B2 TiRu, Cu_Ru, 1 in every 16 substituted by r²SCAN+SOC → density of states within about 0.4 eV of the Fermi energy 0.341 states/eV per atom
monoclinic Mg6SeSTe4 (space group Cm) by WC → directionally averaged hole effective mass (harmonic mean) 0.726 m0